Simulation summary

Formula	Case	Theory	Quadrupole coupling eQVzz/h of ⁶⁹Ga [MHz]	Field-gradient asymmetry η	Net spin on the atom (in its Voronoi cell) [electrons]	Net s spin on the atom (in its PAW sphere) [electrons]	Net p spin on the atom (in its PAW sphere) [electrons]	Net d spin on the atom (in its PAW sphere) [electrons]
wurtzite GaN	V_N–As_N complex, charge 0, spin 1/2, about Cs symmetry, nucleus: Ga with 2 N at 1.96 to 1.97 Å, 1 As at 2.31 Å and 1 Ga at 2.61 Å, 3.15 Å from the atom with the most spin	DFT-HSE06	13.9	0.05	0.143	0.054	0.049	0.007